According to r2SCAN meta-GGA, Mn-for-Si substitution at the (110) twin interface in MnP-type NiSi (substituting for Si 1.9 Å from the boundary plane, one solute atom per 0.68 nm²) (remark: not checked against measurements) has a solute binding energy relative to a substitutional site in bulk NiSi, negative if bound of -0.15 eV.